First-principles data

La2Mn3CuGe4 (P-4m2) was studied in r²SCAN, where its shear modulus G equals 55 GPa and its elastic modulus equals 136 GPa.
Within r²SCAN, LiCu2Sn (P63/mmc) is found to have a ΔHf of -0.2 eV/atom.